{"compound": "trigonal LiBe4", "space_group": "P-3m1", "method": "PBEsol", "net magnetic moment μ [μB/atom]": 0.0}
{"compound": "tetragonal LiBF4", "space_group": "I41/amd", "method": "PBEsol", "net magnetic moment μ [μB/atom]": 0.0}
{"compound": "monoclinic Ca2AlSbO6", "space_group": "P21/c", "method": "r2SCAN", "net magnetic moment μ [μB/atom]": 0.0}
{"compound": "tetragonal BaNi2Ge2", "space_group": "I4/mmm", "method": "r2SCAN", "net magnetic moment μ [μB/atom]": 0.0}
{"compound": "orthorhombic KCd2", "space_group": "Imma", "method": "r2SCAN", "net magnetic moment μ [μB/atom]": 0.0}
{"compound": "rhombohedral Si2O3", "space_group": "R-3c", "method": "HSE06", "net magnetic moment μ [μB/atom]": 0.0}
{"compound": "Mg6SbAsN2", "space_group": "Fm-3m", "method": "r2SCAN", "net magnetic moment μ [μB/atom]": 0.0}
{"compound": "rhombohedral SrThAs2", "space_group": "R-3m", "method": "r2SCAN", "net magnetic moment μ [μB/atom]": 0.0}